r2SCAN predicts that diffusion of the interstitial C along the Σ5 (310)[001] symmetric tilt grain boundary in fluorite NiSi2 (remark: not checked against measurements) has a segregation energy from the same defect in bulk NiSi2 (negative if bound) of -2.33 eV.